Compound, Symmetry, Method, Mean Bader atomic volume of lanthanum [Å3], Mean Bader atomic volume of platinum [Å3], Mean Bader atomic volume of aluminum [Å3]
orthorhombic La2Pt3Al5, #72, r²SCAN, 21.6, 32.9, 10.9